Simulation summary

H2 adsorbed on a-HfO2 (6.7 OH nm⁻²) with adsorbed Mo(C6H6) formed from Mo(C6H6)2 by release of C6H6 (lateral cell area: 1.19 nm²) was studied in HSE06-D3(BJ)//r2SCAN+rVV10 (remark: not checked against measurements; one patch of a glass that a learned potential made; the precursor's own reaction is doubtful; the reference surface relaxed to a lower form), where its energy of molecular adsorption, with negative values meaning bound equals -0.14 eV.
Within RPBE//r2SCAN+rVV10, tris(acetylacetonato)rhodium adsorbed on bare TiN(100) slab (lateral cell area: 1.78 nm²) (remark: not checked against measurements; crowded by its periodic images; the adsorbed molecule has a nearly broken bond) is found to have an energy of molecular adsorption, with negative values meaning bound of -0.20 eV.
(benzene)(1,3-cyclohexadiene)ruthenium adsorbed on clean Cu(111) surface (lateral cell area: 0.88 nm²) was studied in RPBE//r2SCAN+rVV10 (remark: not checked against measurements), where its energy of molecular adsorption, with negative values meaning bound equals 0.54 eV.
Tricarbonyl(trimethylenemethane)ruthenium adsorbed on a full inhibitor layer of (dimethylamino)trimethylsilane (bound by SiMe3(NMe2) → SiC3H9* + C2H6N*; 1.1 per nm²), less one molecule per cell, on (0001)-oriented Ru with a (2×2) superstructure of hcp-bound O (one O per four surface Ru atoms) (lateral cell area: 1.76 nm²) was studied in optB88-vdW//r2SCAN+rVV10 (remark: not checked against measurements), where its energy of molecular adsorption, with negative values meaning bound equals -2.37 eV.
Within optB88-vdW//r2SCAN+rVV10, WF6 adsorbed on a full inhibitor layer of acetic acid (bound by AcOH → C2H3O2* + ½ H2; 7.4 per nm²), less one molecule per cell, on clean W(110) surface (lateral cell area: 1.48 nm²) (remark: not checked against measurements; the adsorbed precursor is ionized, so this holds only at about one per cell) is found to have an energy of molecular adsorption, with negative values meaning bound of -1.14 eV.
Dicarbonyl(methylcyclopentadienyl)(nitrosyl)molybdenum adsorbed on a full inhibitor layer of bis(dimethylamino)dimethylsilane (bound by SiMe2(NMe2)2 + H* → SiC4H12N* + C2H7N; 2.1 per nm²) on amorphous SiO2 with 4.1 OH per nm² (1.45 nm² cell) was studied in r2SCAN+rVV10 (remark: not checked against measurements; one patch of a glass that a learned potential made; the slab has a lower form), where its energy of molecular adsorption, with negative values meaning bound equals -0.77 eV.